DFT results

DFT-r2SCAN predicts that tetragonal Li2TlCl3 (space group P-4m2) (remark: doubtful) has an effective mass of electrons of 0.81 m_e. r2SCAN+D3(BJ)-ATM gives Re at the Zr position (4-fold site) in tetragonal Zr3GeO8 (space group I-42m) (16.7% Re substitution) (remark: doubtful: differences from other cells or methods may come from unequal k-meshes, smearings or other settings) a maximum local spin moment of 1.663 Bohr magnetons.